DFT results

formula & case & theory & remark & result \\
\hline
amorphous Ni50W28B22 & - & r2SCAN & a learned potential made the glass & harmonic heat capacity (500 K) 0.283 J/(g K); harmonic heat capacity (600 K) 0.287 J/(g K) \\
amorphous Sn65Si25In10 oxide & - & r2SCAN+rVV10 & a learned potential made the glass & harmonic heat capacity (500 K) 0.502 J/(g K); harmonic heat capacity (600 K) 0.523 J/(g K) \\
amorphous La2O3-Nb2O5 (molar ratio 51:49) & - & r2SCAN+rVV10 & a learned potential made the glass & Cahill-Pohl minimum thermal conductivity at 300 K 0.77 W/(m K); Cahill-Pohl minimum thermal conductivity at high temperature 0.84 W/(m K); longitudinal speed of sound 4.58 km/s; transverse speed of sound 2.25 km/s \\
amorphous Si0.63La0.37O1.1N0.47 & - & r2SCAN+rVV10 & a learned potential made the glass; this method failed its lab check; its conductivities tend to be low & Allen-Feldman thermal conductivity at 300 K 0.672 W/(m K); thermal diffusivity at 300 K 0.339 mm²/s \\
amorphous C21Si79 (2.414 g/cc) & - & r2SCAN+rVV10 & a learned potential made the glass; this method failed its lab check; its conductivities tend to be low & Allen-Feldman thermal conductivity (100 K) 0.397 W/(m K); Allen-Feldman thermal conductivity (150 K) 0.554 W/(m K); Allen-Feldman thermal conductivity (200 K) 0.650 W/(m K); Allen-Feldman thermal conductivity (250 K) 0.708 W/(m K); Allen-Feldman thermal conductivity (400 K) 0.789 W/(m K); Allen-Feldman thermal conductivity (500 K) 0.810 W/(m K) \\
amorphous In2O3-Ga2O3-ZnO-SnO2 (molar ratio 29.8:22.9:29:18.3) & - & r2SCAN & a learned potential made the glass & static dielectric constant 15.389 \\
amorphous As30Sb15Ga5Se50 & - & r2SCAN+rVV10 & a learned potential made the glass & harmonic heat capacity (100 K) 0.213 J/(g K); harmonic heat capacity (150 K) 0.251 J/(g K); harmonic heat capacity (200 K) 0.269 J/(g K); harmonic heat capacity (250 K) 0.279 J/(g K); harmonic heat capacity (300 K) 0.284 J/(g K); harmonic heat capacity (400 K) 0.290 J/(g K) \\
amorphous ZnO-HfO2-SnO2-In2O3 (molar ratio 57:18.3:17.2:7.5) & - & r2SCAN+rVV10 & a learned potential made the glass; this method failed its lab check; its conductivities tend to be low & Allen-Feldman thermal conductivity (600 K) 0.931 W/(m K) \\
amorphous Al40O60 & point defect H_O, averaged over sites & HSE06 & this method failed its lab check; a learned potential made the glass & transition level above valence band (+1/0) 5.27 eV; transition level below conduction band (+1/0) 0.19 eV; transition level above valence band (0/-1) 4.38 eV; transition level below conduction band (0/-1) 1.09 eV; transition level above valence band (+1/-1) 4.82 eV; transition level below conduction band (+1/-1) 0.64 eV \\
amorphous Sb44S56 & - & r2SCAN+rVV10 & a learned potential made the glass & electronic dielectric constant 9.23; static dielectric constant 25.4 \\
amorphous Ga40O60 & point defect N_i, averaged over sites & r2SCAN & the same calculation in HSE06 failed its lab check; a learned potential made the glass & transition level above valence band (+1/0) 1.36 eV; transition level above valence band (0/-1) 1.95 eV; transition level above valence band (-1/-2) 2.12 eV; transition level above valence band (-2/-3) 1.81 eV; transition level above valence band (+1/-1) 1.65 eV; transition level above valence band (0/-2) 2.03 eV \\
amorphous O71.43Ta28.57 & point defect C_Ta & HSE06 & this method failed its lab check; a learned potential made the glass; the carrier often lies away from the defect & standard deviation over sites of the transition level above valence band (0/-1) 0.36 eV; standard deviation over sites of the transition level above valence band (-1/-2) 0.07 eV; standard deviation over sites of the transition level above valence band (-2/-3) 0.79 eV \\
amorphous B39Si61 (2.450 g/cc) & - & r2SCAN+rVV10 & a learned potential made the glass; this method failed its lab check; its conductivities tend to be low & Allen-Feldman thermal conductivity at 300 K 0.754 W/(m K); thermal diffusivity at 300 K 0.375 mm²/s \\
amorphous Sn67Zn33 oxide & - & r2SCAN & a learned potential made the glass & static dielectric constant 14.199 \\
amorphous Al0.76Ba0.12Sr0.12O0.82N0.37 & - & r2SCAN+rVV10 & a learned potential made the glass; this method failed its lab check; its conductivities tend to be low & Allen-Feldman thermal conductivity (100 K) 0.374 W/(m K); Allen-Feldman thermal conductivity (150 K) 0.562 W/(m K); Allen-Feldman thermal conductivity (200 K) 0.701 W/(m K); Allen-Feldman thermal conductivity (250 K) 0.803 W/(m K); Allen-Feldman thermal conductivity (400 K) 0.972 W/(m K); Allen-Feldman thermal conductivity (500 K) 1.03 W/(m K) \\
amorphous Ta2O5-SiO2 (30.5 mol% SiO2, balance Ta2O5) & - & r2SCAN+rVV10 & a learned potential made the glass & electronic dielectric constant 3.84; static dielectric constant 16.3 \\